Computed values

We ran r2SCAN+U+rVV10 on CsMgFe<sub>2</sub>Cl<sub>8</sub> [#2] and found that its energy above the hull (EAH) is 79 meV atom⁻¹ and its ρ<sub>calc</sub> is 2.78 g/cm³. When AlTi<sub>4</sub>N<sub>3</sub> MAX phase is calculated with r²SCAN, the Al 3p projected DOS at the Fermi level (states/eV per Al atom) is 0.025, the Ti 3d projected DOS at the Fermi level (states/eV per Ti atom) is 0.27 and the N 2p projected DOS at the Fermi level (states/eV per N atom) is 0.018. We ran r2SCAN+rVV10 on Sc<sub>5</sub>GeTe<sub>5</sub> [#12] and found that its DOS at the Fermi level is 0.27 per eV per atom. When AcPSe [I4mm] is calculated with r2SCAN+SOC, the spin-splitting energy ΔE (VB) is 7 meV, the linear-in-k valence-band spin-splitting parameter is 0.15 eV Å and the conduction-band spin splitting is 9 meV. We ran r²SCAN on SrPtCu<sub>2</sub> [#59] and found that its DOS at the Fermi level is 0.32 per eV per atom. When RbLiFe<sub>2</sub>Cl<sub>8</sub> [#12] is calculated with r2SCAN+U+rVV10, the AFM–PM transition temperature T<sub>N</sub> is 5.6 K, the magnetic transition temperature (MFA) is 13 K and the Curie-Weiss temperature θ<sub>CW</sub> is -11 K. When V<sub>4</sub>MnFe [#12] is calculated with r²SCAN, the Bader volume averaged over V sites is 11.8 Å^3, the Bader volume averaged over Mn sites is 14.5 Å^3 and the Bader volume averaged over Fe sites is 14.9 Å^3. We ran r²SCAN on CuAuIn2 [Amm2] and found that its Cu 3d projected DOS at the Fermi level (states/eV per Cu atom) is 0.080, its Au 5d projected DOS at the Fermi level (states/eV per Au atom) is 0.074, its In 5s projected DOS at the Fermi level (states/eV per In atom) is 0.11 and its In 5p projected DOS at the Fermi level (states/eV per In atom) is 0.33. We ran r²SCAN on LaAg<sub>2</sub>IrO<sub>6</sub> [#14] and found that its volume is 13 Å³/atom. When LaAu<sub>6</sub>Ga<sub>4</sub> [#187] is calculated with r²SCAN, the D(E<sub>F</sub>) with spin-orbit interaction is 0.35 per eV per atom. When K<sub>3</sub>Tl<sub>3</sub>VBr<sub>8</sub> [#166] is calculated with r2SCAN+U+rVV10, the saturation magnetization is 0.064 T. When CaCo4(TeO3)4Cl2 [C2/c] is calculated with r2SCAN+U+rVV10, the number of electrons in occupied 3d states per Co atom is 7.2, the occupied Co 3d band centre relative to the VBM is -2.62 eV, the number of electrons in occupied 5s states per Te atom is 1.3, the occupied Te 5s band centre relative to the VBM is -8.78 eV, the number of electrons in occupied 5p states per Te atom is 1.9 and the occupied Te 5p band centre relative to the VBM is -4.69 eV. We ran r2SCAN+rVV10 on BaAgBr<sub>3</sub> [#12] and found that its E<sub>f</sub> is -1.6 eV per atom. When Pr<sub>3</sub>MnBi<sub>5</sub> [#193] is calculated with r2SCAN+rVV10, the bulk resistivity times mean free path along the axis where the product is largest is 53.6 ×10⁻¹⁶ Ω m² and the transport spin polarization is -30 %. When Sc<sub>2</sub>IrPdGa<sub>4</sub> [#38] is calculated with r²SCAN, the Im ε<sub>inter</sub> at ħω = 3 eV is 13 and the Im ε<sub>inter</sub> at ħω = 5 eV is 9.1. We ran r²SCAN on SrPaMoO6 [P-31c] and found that its calculated minimum direct energy gap is 0.29 eV and its calculated band gap in the presence of spin-orbit coupling is 0.29 eV. When BaMg<sub>2</sub>AgGa [#107] is calculated with r²SCAN, the elastic constant C<sub>11</sub> is 73.3 GPa, the elastic constant C<sub>12</sub> is 13.4 GPa, the elastic constant C<sub>13</sub> is 33.0 GPa, the elastic constant C<sub>33</sub> is 48.3 GPa, the elastic constant C<sub>44</sub> is 18.3 GPa and the elastic constant C<sub>66</sub> is 6.9 GPa. When C<sub>26</sub>H<sub>28</sub>CoN<sub>2</sub>O<sub>10</sub> [#2] is calculated with r2SCAN+rVV10, the volume is 9 Å³/atom. We ran r2SCAN+rVV10 shifted to the HSE06 gap on C4H5AgN4O3 [P2_1] and found that its direct absorption onset at α = 1 μm⁻¹ is 3.52 eV, its calculated absorption threshold measured from the band-gap energy is 0.21 eV, its direct absorption onset at α = 10 μm⁻¹ is 3.94 eV, its direct contribution to the absorption coefficient at 589 nm is 0.00 per μm and its ideal solar cell efficiency for a 0.5 μm thick absorber with direct absorption only is 1.0 %. When PdAu2Zn3 [P4/mmm] is calculated with r²SCAN, the shear modulus is 26.4 GPa, the tensile modulus is 74.6 GPa, the Poisson's ratio (μ) is 0.41, the ρ<sub>calc</sub> is 12.8 g/cm³, the bulk modulus B is 141 GPa and the A^U is 6.5. When Sr<sub>2</sub>Sb<sub>2</sub>O<sub>2</sub>S<sub>3</sub> [#12] is calculated with r²SCAN, the band gap pressure coefficient is -23.6 meV/GPa, the calculated volume deformation potential of the band gap a<sub>V</sub> is 1.10 eV, the calculated logarithmic volume derivative of the minimum direct bandgap is 0.28 eV and the bulk modulus B is 46.5 GPa. We ran r²SCAN on Y<sub>3</sub>Au<sub>2</sub>In<sub>9</sub> [#71] and found that its spectral reflectance R(λ) at 450 nm is 63 %, its spectral reflectance R(λ) at 550 nm is 61 %, its spectral reflectance R(λ) at 633 nm is 63 % and its spectral reflectance R(λ) at 650 nm is 63 %. When Cs<sub>2</sub>SbI<sub>5</sub> [#107] is calculated with r2SCAN+rVV10, the shortest Sb–I distance is 2.74 angstrom and the shortest Cs–I distance is 4.01 angstrom. When CsPbCo<sub>2</sub>Cl<sub>8</sub> [#148] is calculated with r2SCAN+U+rVV10, the local magnetic moment on Pb is 0.07 Bohr magnetons and the local magnetic moment on Co is 2.61 Bohr magnetons.